According to HSE, As2TeSe2 [R-3m] has a theoretical Eg of 0.59 eV. Experimentally, As2TeSe2 (amorphous) has an optical gap of 1.0 eV (298 K, glass; edge at 15% transmission, 0.178 cm thick (absorption about 8 cm-1), optical transmission). According to HSE, K2Sb(SO4)F3 [P212121] has a theoretical Eg of 6.25 eV. At the HSE level, orthorhombic ScAmSe3 [Cmcm, no. 63] shows a theoretical Eg of 0.26 eV. According to HSE, monoclinic Sr2HfVO6 [C2/m, no. 12] has a theoretical Eg of 2.41 eV. At the HSE level, C5H11N13O7 [P-1] shows a theoretical Eg of 3.53 eV. According to r²SCAN, Sc2PtAu [P4/mmm] has a theoretical Eg of 0.00 eV. According to HSE, Y2ScP3 [P-3m1] has a theoretical Eg of 0.00 eV. According to r²SCAN, rhombohedral Zn17Ga2 [R-3m, no. 166] has a theoretical Eg of 0.00 eV. At the HSE level, hexagonal CrRu3 [P6_3/mmc, no. 194] shows a theoretical Eg of 0.00 eV. At the HSE level, MgWTe3O12 [P2] shows a theoretical Eg of 2.44 eV. At the HSE level, triclinic H2Te2S4 [P1, no. 1] shows a theoretical Eg of 1.97 eV. At the HSE level, tetragonal K2PdPuO6 [I4/mmm, no. 139] shows a theoretical Eg of 0.00 eV. According to HSE, triclinic C9H13N4NdO9 [P-1, no. 2] (remark: 4f levels left out) has a theoretical Eg of 3.99 eV. At the HSE level, FrBiCl14 [P1] shows a theoretical Eg of 3.47 eV. According to r²SCAN+rVV10, triclinic C28H22N4 [P-1, no. 2] has a theoretical Eg of 2.01 eV. At the HSE level, monoclinic InSe2 [C2/m, no. 12] shows a theoretical Eg of 0.86 eV.